{"formula": "the aqueous cleavage of the Si-N bond of Si(CH3)(NH2)2-NHSiH3 (a cluster model of SiCN) by HF with H3PO4", "case": "3 further explicit waters, etchant at 1 mol/L, its parts already together, associative path", "xc": "LC-ωPBE-D3(BJ)/SMD//B3LYP-D4", "remark": "this method missed its lab check; in ωB97M-V/SMD it lies below a neighboring minimum, so is no barrier from that side", "Gibbs energy of the second transition state relative to the separated reactants (H transfer, 25 °C) [kJ/mol]": -48.4}
{"formula": "gas-phase reaction Hf(CH3CH(CH3)O)4 + SiH3NHSiH3 → Hf(CH3CH(CH3)O)3(N(SiH3)2) + CH3CH(CH3)OH", "case": "second reactant: a molecular model of an imide bridge; surface modeled: silicon nitride", "xc": "ωB97X-D3(BJ)", "reaction entropy at 298 K and 1 bar [J/(mol K)]": -11.1, "zero-point contribution to the reaction enthalpy [kJ/mol]": 2.8}
{"formula": "Si dangling bond (backed by three O) with As in place of the Si near the interface of SiO2 on Si0.75Ge0.25(001) strained to Si", "case": "3.6 Å from interface 2 on the amorphous SiO2 side", "xc": "HSE06 hybrid DFT", "remark": "one site in one model; shallow levels aren't counted", "stable charge across the gap of Si0.75Ge0.25 [e]": 0.00}
{"formula": "In-Zn-O in the amorphous phase (In:Zn at. ratio 2:1)", "case": "O atom (bonded to 3 In; 1.61 Å from the defect) at interstitial H (charge +1; as a hydroxyl; nearest metals In at 2.6 Å, In at 2.7 Å, In at 2.8 Å, In at 2.9 Å and In at 3.0 Å)", "xc": "HSE06 on r2SCAN geometries", "remark": "such values missed their lab check; a learned potential made the glass", "quadrupole coupling C_Q of ¹⁷O [MHz]": -4.94}
{"formula": "zinc blende ZnO doped with Zr on 2.08% of cation sites, charge-compensated by cation vacancies on 2.08% of cation sites", "case": "fully relaxed Zn46ZrO48 supercell, one special quasi-random structure", "xc": "HSE06 on r2SCAN+rVV10 geometries", "remark": "not checked against measurements", "energy relative to the wurtzite phase [meV per formula unit]": 27.7}
{"formula": "free-standing (001) slab of monoclinic (P21/c) ZrO2 with 6 cation layers", "case": "2×1, bare, 1 Be for Zr and 1 O vacancy per cell (54 Å²), dopants in the cation layer just beneath the outermost one", "xc": "PBEsol on r2SCAN+rVV10 geometries", "remark": "the same calculation in r2SCAN+rVV10 missed its lab check; the doped film is only metastable with the dopants in the middle", "segregation energy from the film's middle (negative if favorable) [eV per Be]": -0.674}
{"formula": "SiH2Cl on Ni-terminated δ-Ni2Si(100) (b < a < c setting) with 2.9 PF3 nm⁻² preadsorbed", "case": "A = 1.05 nm²", "xc": "rev-vdW-DF2", "remark": "this method missed its lab check on clean surfaces; the layer rearranges into a higher form than its reference, and a lower one may exist", "formation energy (against SiH4(g), HCl(g) and H2(g)) [eV]": -2.43, "change in adsorption energy from the clean surface (positive if weaker) [eV]": 0.28}
{"formula": "cubic MgZn3Se4", "sg": "#215", "case": "Mg-site Rh, chemically ordered alloy, elemental reservoirs (Δμi = 0 for all species)", "xc": "HSE06 hybrid DFT", "remark": "a hybrid suits this metal reservoir poorly; not checked against measurements", "formation energy with Fermi level in mid gap [eV]": 2.96, "most stable charge with Fermi level in mid gap [e]": 0.00, "formation energy with Fermi level at valence band top (charge +2) [eV]": 2.44, "formation energy with Fermi level at valence band top (charge +1) [eV]": 2.51, "formation energy with Fermi level at valence band top (charge 0) [eV]": 2.96, "formation energy with Fermi level at valence band top (charge -1) [eV]": 5.03}